DFT results

Compound & System & Theory & Remark & Result \\
\hline
InGaZnO$_{4}$ with an amorphous structure & O atom (bonded to 3 In and 1 Zn; 3.20 Å from the defect) at an O vacancy holding one H (charge -1; as H on metal; the missing O was bonded to 2 In, 1 Ga and 1 Zn; nearest metals In at 1.6 Å, In at 2.0 Å, Zn at 2.2 Å, Ga at 3.3 Å and Ga at 3.4 Å) & HSE06 on r2SCAN geometries & such values missed their lab check; a learned potential made the glass; metals trap two of the electrons, and in HSE06 such forms are almost never as stable as charge +1 & quadrupole coupling C_Q of ¹⁷O 1.49 MHz \\
OH-terminated amorphous SiO$_{2}$ (4.1 OH nm⁻²) & reaction [C2H3O2]* + Zr(NMe2)4 → NMe2* + [C2H3O2]Zr(NMe2)3 (Zr(NMe2)4 = tetrakis(dimethylamido)zirconium) at a full inhibitor layer of acetic acid (bound by AcOH + OH* → C2H3O2* + H2O; 3.4 per nm²), less one molecule per cell,, 1.45 nm² of surface per supercell & HSE06-D3(BJ)//r2SCAN+rVV10 & not checked against measurements; one patch of a glass that a learned potential made; the slab has a lower form & reaction energy (from the separated reactants to the adsorbed products) -0.83 eV; reaction energy (from the separated reactants to the separated products) -0.65 eV \\